r2SCAN predicts that U3SiN in Pm-3m has an energy of formation of -0.55 eV per atom.
r2SCAN+rVV10 predicts that BaMgAs2S5 in C2 has an energy of formation of -1.01 eV per atom.
rev-vdW-DF2 predicts that Zr2CuH2 in I4/mmm has an energy of formation of -0.39 eV per atom.
PBE gives HfPd3 in P63/mmc an energy of formation of -0.83 eV per atom.
Measurements on AuIn2 (Fm-3m) find a formation enthalpy of -18 kcal/mol (298.15 K). r2SCAN predicts that AuIn2 in I4/mmm has an energy of formation of -0.18 eV per atom.
r2SCAN+rVV10 predicts that CsInCrSe3 in Cmcm has an energy of formation of -0.92 eV per atom.
r2SCAN+rVV10 predicts that Ca5Ir3O12 in P-62m has an energy of formation of -2.21 eV per atom.
r2SCAN+U predicts that MnWI5 in Ama2 has an energy of formation of -0.47 eV per atom.
r2SCAN gives ordered Mg0.5Zn0.5Pt in P4/mmm an energy of formation of -0.78 eV per atom.
r2SCAN gives Na2RuOsO6 in P21/c an energy of formation of -1.43 eV per atom.
HSE06 predicts that Na3GdO3 in Pm-3m has an energy of formation of -2.09 eV per atom.
r2SCAN predicts that MoFeSi in Pnma has an energy of formation of -0.30 eV per atom.